Simulation summary

Calculations on Mg2Ga5 in I4/mmm, no. 139 (after r2SCAN structural relaxation) with r2SCAN + spin-orbit coupling + Boltzmann transport with a constant mean free path (remark: the same calculation in r2SCAN missed its lab check) yield an apparent carrier density from the size of the mean Hall coefficient at 295 K of 2.08 ×10²² cm⁻³ and a Hall mobility at 295 K per nm of mean free path of 1.52 cm²/(V s).
Calculations on an isolated pair of neutral Y and Tl atoms (lowest electronic state found, relative to the separate atoms) with scalar-relativistic MP2 (remark: not checked against measurements; lacks spin-orbit coupling, which matters here; less sure, as one determinant describes the pair poorly) yield an interaction energy (2.2 Å apart) of 2.115 eV.
With rev-vdW-DF2, we obtain for solid W(C3H6N2)(CO)5 (C3H6N2 has SMILES [C-]1=[NH+]CCN1) (crystalline molecular solid, P-1 symmetry, primitive-cell Z = 2) a density of 2.427 g/cm³ and a lowest optical phonon wavenumber at Γ of 27 cm-1.
With rev-vdW-DF2, we obtain for CH2OH* decomposition to HCHO* + H* over Mo/N-terminated β-Mo2N(001) a O-H distance in the transition state (breaking bond) of 1.34 Å, a magnitude of the transition state's imaginary frequency (rigid slab) of 1368 cm-1, a net Bader charge on the adsorbate in the transition state of -0.76 e and a zero-point correction to the forward barrier of -0.20 eV.
With RPBE//rev-vdW-DF2, we obtain for the reaction CH3C(O)CHO* + O* → CH3C(O)CO* + OH* on the Cu(111) surface an activation barrier from the separately adsorbed reactants of 0.96 eV.
Calculations on the gas-phase reaction AlMe(OH)2 → Al(OH)2 + Me with PBE0-D3(BJ) yield a Al-C distance to the leaving ligand in the reactant of 1.938 Å, a total Wiberg-Mayer bond order to the leaving ligand of 0.82, a relaxed force constant of the bond that breaks of 243 N/m, a Bader charge on the leaving ligand in the reactant of -0.73 e and an electronic dissociation energy to unrelaxed fragments of 390 kJ/mol.
With DFT-r2SCAN, we obtain for Si substituting for Sc at the Σ5 (210)[001] symmetric tilt grain boundary in L12 Al3Sc (one solute atom per 1.12 nm²) (remark: not checked against measurements) a Rice-Wang change in the work of separation per solute atom (negative if embrittling) (solute at its most stable site on either fracture surface) of -0.46 eV, a change in the work of separation per area (solute at its most stable site on either fracture surface) of -0.07 J/m² and a free-surface segregation energy from a substitutional site in bulk Al3Sc (negative if bound) (solute at its most stable site on either fracture surface) of -1.77 eV.
With PBEsol ΔSCF on r2SCAN+rVV10 geometries, we obtain for a C atom (bonded to 3 H and C) of intact adsorbed EtSH on Ir(111)-(2×2) with 0.25 ML of O in fcc sites (surface coverage 0.98 nm⁻²) (remark: not checked against measurements; the hole is probably overscreened in this small cell) a core-level C 1s binding-energy shift (relative to C bonded to 3 H and C in gaseous EtSH, after adding the adsorbate-free surface's work function) of -0.02 eV.